DFT results

Compound; System; Functional; Remark; Log10 of the reaction probability per collision from the gas (300 °C, if the layer doesn't block it)
H loss from adsorbed CH3CH2I to give CH2CH2I* and H* on Mo(110) after preadsorption of 2.3 C5H5 per nm²; A = 1.75 nm²; harmonic transition-state theory on r²SCAN+rVV10//rev-vdW-DF2; "the same calculation in rev-vdW-DF2 missed its lab check on clean surfaces' barriers; any barrier to entering the layer is left out; the saddle is mainly another motion than the bond's breaking; further bonds break past the saddle"; 0.0
the reaction Ir(C2H4)2(Cp)* → Ir(C2H4)2* + (Cp)* on Ir(211) precovered with 7.7 O per nm²; 1.82 nm² cell; harmonic transition-state theory on rev-vdW-DF2; "this method missed its lab check on clean surfaces' barriers; the barrier may be too high, as the path starts above the reactants' lowest state; a lower path may have been missed; any barrier to entering the layer is left out; DFT didn't follow the whole path; may be too fast, as any rise to the separated fragments isn't counted"; -0.6
reaction (CH3)2NNH2* → N(CH3)2* + NH2* on Ru(0001) precovered with 1.3 hfac per nm²; 1.59 nm² cell, hfac: hexafluoroacetylacetonate; harmonic transition-state theory on r²SCAN+rVV10//rev-vdW-DF2; "the same calculation in rev-vdW-DF2 missed its lab check on clean surfaces' barriers; any barrier to entering the layer is left out; may be too fast, as any rise to the separated fragments isn't counted"; 0.0